DFT results

We ran ωB97M-V/C-PCM//B3LYP-D4 on the aqueous oxidation of the In-Sb bond of In(OH)2(H2O)-SbH2 (a cluster model of InSb) by H2O2 (3 further explicit waters, etchant at 1 mol/L, multistep oxidation) (remark: this method missed its lab check; probably too high, as this functional overestimates saddles with a long O-O bond; includes the metal's uptake of water; the metal may hold too few waters) and found that its ΔG(isolated reactants → TS2) at 25 °C (Sb-O formation, In-Sb and O-O cleavage and H transfer in TS2) is 81.8 kJ/mol.
When the elementary step *H2O2 → 2 *OH on Mo(110) in the presence of 1.7 preadsorbed C6H6 species per nm² (1.75 nm² of surface per periodic cell) is calculated with r²SCAN+rVV10//rev-vdW-DF2 (remark: the same calculation in rev-vdW-DF2 missed its lab check on clean surfaces' barriers; no saddle, as the path falls straight to the products; a reactant or product has no intact minimum), the E_max(proposed path) − E(separately adsorbed products) is 5.46 eV and the top of the proposed energy profile, with the gas-phase reactant as the zero of energy is -1.02 eV.
When an In atom (bonded to 6 O at 2.08 to 2.50 Å) in a-InGaZnO (In:Ga:Zn = 3:2:1) (pristine, quenched model 6) is calculated with r²SCAN (remark: such values missed their lab check, which had only other elements; a learned potential made the glass), the ¹¹⁵In nuclear quadrupole coupling constant (C_Q) is 252 MHz and the asymmetry parameter of the nuclear quadrupole interaction is 0.31.
We ran PBE0-D3(BJ)/SMD//B3LYP-D4 on hydrolysis of the Mo–O bond in the MoO3 cluster model MoO2(OH)-OMoO2OH by H2O in aqueous solution (hydrolysis in pure water, 2 additional explicit water molecules) (remark: this method missed its lab check; the change with temperature is unreliable; the metal has fewer neighbors than in many solids, so may react far more easily than its film; the metal may hold too few waters; ωB97M-V's barriers on metals are below measured ones; forms with a further bridge, which can be much lower, were left out) and found that its log10 of the pseudo-first-order Eyring rate constant per bond in s⁻¹ at 80 °C in pure water is 5.4 and its log10 of the pseudo-first-order Eyring rate constant per bond in s⁻¹ at 160 °C in pure water is 5.0.